At the r2SCAN+rVV10 level, the etch step (*O)SiF3 + FNO(g) → *ONO + SiF4(g) (FNO breaking the last Si-O back bond; once the site has reacted with 2 HF) on α-cristobalite SiO$_2$(101) surface with 4.9 single silanols/nm² (simulation cell of 1.63 nm²) shows a zero-point correction to the adsorption energy before reaction of 0.04 eV and a zero-point correction to the reaction energy (from the separated reactants to the separated products) of 0.01 eV.
According to HSE06 on r2SCAN geometries, the recoil ejection of H from the surface of fluorinated monoclinic HfO2(001), with 7.6 bridging F per nm², then modified (added HF: 0.9 per nm²) (H coordinated to 1 O of the surface, topmost atom 0.04 Å higher, H kicked straight out along the normal, lateral cell area 1.06 nm², 0 K) (remark: not checked against measurements) has a frozen-atom removal energy (to take neutral H far away with every atom frozen) of 5.50 eV.
According to HSE06 on r2SCAN geometries, an O atom (bonded to 2 Ga and 1 Zn; 3.48 Å from the defect) at interstitial H (charge +1; as a hydroxyl; nearest metals Ga at 2.5 Å, In at 2.6 Å, Zn at 2.7 Å, In at 2.8 Å and Ga at 2.8 Å) in amorphous 2:3:1 indium-gallium-zinc oxide (remark: such values missed their lab check; a learned potential made the glass) has a quadrupole coupling C_Q of ¹⁷O of 5.79 MHz.